Calculated properties

## amorphous-state AlOF, ligand transfer F* + AlCl2(CH3) → Cl* + AlFCl(CH3), which hands Cl to a top Al atom (originally bonded to 4 F and 2 O), 1.39 nm² slab cell
transition-state theory on ωB97M-V//r²SCAN+rVV10 results
remark: r2SCAN+rVV10 missed its lab check on barriers; a lower path may exist; one site of one small amorphous model; the barrier may be largely the molecule's release from another site; the products lie above the transition state; the starting site has a lower form
common logarithm of the elementary-step rate constant in s⁻¹ at 150 °C, referenced to the adsorbed state: -4.3
common logarithm of the elementary-step rate constant in s⁻¹ at 250 °C, referenced to the adsorbed state: -1.3
common logarithm of the elementary-step rate constant in s⁻¹ at 350 °C, referenced to the adsorbed state: 0.7

## amorphous InGaZnO_x (In/Ga/Zn molar ratio 1/2/1), O atom (bonded to 1 In, 2 Ga and 1 Zn; 3.60 Å from the defect) at an O vacancy (charge 0; the missing O was bonded to 1 In and 2 Zn; nearest metals Zn at 1.6 Å, In at 1.6 Å, Zn at 1.9 Å, Ga at 3.4 Å and Ga at 3.6 Å)
DFT-r2SCAN results
remark: not checked against measurements; a learned potential made the glass; with the core hole its sign may differ
initial-state ΔBE(O 1s) vs. the O mean in the defect-free film: 0.46 eV
initial-state O 1s core-level binding energy shift relative to the same atom in the defect-free structure: -0.12 eV

## the reaction Al(C2H5)(acac)* → Al(acac)* + C2H5* on Al/Cu-terminated θ-CuAl2(101), acac: acetylacetonate
r²SCAN+rVV10//rev-vdW-DF2 results
remark: the same calculation in rev-vdW-DF2 missed its lab check
forward activation barrier from the adsorbed reactant: 0.79 eV

## hexagonal SiC (4H, P6₃mc) with 3.0×10²¹ V atoms/cm³ occupying 6.25% of the Si positions, periodic array of neutral dopants, site beside 4 C (quasi-cubic), at the undoped r2SCAN lattice, no spin-orbit coupling
TASK on r²SCAN geometries results
remark: not checked against measurements
calculated centroid of the majority-spin V d-derived in-gap level, measured from the valence band maximum: 1.71 eV
calculated majority-spin in-gap V d level, bottom relative to E_VBM: 1.49 eV
calculated top of the majority-spin-channel V d defect band in the gap, referenced to the VBM: 2.03 eV
filling of the majority-spin vanadium d level in the gap: 50 %
PDOS weight on V of the majority-spin V-d in-gap state: 84 %

## a-InZnO (In:Zn = 1:3), Zn atom (with a share of the trapped electrons; neighbours O at 1.94, 2.08 and 2.11 Å; nearest metal Zn at 2.45 Å; 2.38 Å from the defect) at interstitial H (charge -1; as a hydroxyl; nearest metals Zn at 2.4 Å, Zn at 2.4 Å, Zn at 2.7 Å, Zn at 2.8 Å and Zn at 2.9 Å)
r²SCAN ΔSCF results
remark: not checked against measurements; a learned potential made the glass; it may ionize in a larger cell; metals trap two of the electrons, and in HSE06 such forms are almost never as stable as charge +1; includes a lasting rearrangement of the glass; without the cell's charged background, about 0.2 eV higher per unit of positive charge
Zn 2p BE shift vs. mean Zn BE of the defect-free film: -0.13 eV

## gaseous As(CF3)2, name: bis(trifluoromethyl)arsenic
binary-encounter-Bethe (BEB) theory on G0W0 levels//ωB97X-D3(BJ) results
remark: not checked against measurements
total ionization cross section at an incident electron energy of 100 eV: 13.1 Å²
total ionization cross section at an incident electron energy of 200 eV: 11.8 Å²
total ionization cross section at an incident electron energy of 500 eV: 7.66 Å²
total ionization cross section at an incident electron energy of 1000 eV: 4.86 Å²

## amorphous In-Zn oxide (In:Zn = 1:1), Zn atom (bonded to 4 O; 3.41 Å from the defect) at interstitial H (charge -1; as H on metal; nearest metals Zn at 1.6 Å, In at 2.0 Å, In at 2.7 Å, Zn at 2.7 Å and Zn at 2.8 Å)
LAK on r²SCAN geometries results
remark: such values missed their lab check; a learned potential made the glass; usually not the lowest form at this charge; includes a lasting rearrangement of the glass
⁶⁷Zn NQCC (C_Q): 14.0 MHz

## amorphous GeSe2, one CO molecule, at one cell's bottleneck, centred 2.36 Å from the nearest atom of the undisturbed glass, closest contact O to Se 3.06 Å
PBE0-D3(BJ) on r²SCAN+rVV10 geometries results
remark: not checked against measurements; a learned potential made the glass; one of the path's saddles is unconfirmed, so the barrier may be too low
percolation barrier for permeation through the glass, measured from the free gas: 0.49 eV
migration energy Em (deepest site to the peak of the lowest-barrier path across the glass): 0.83 eV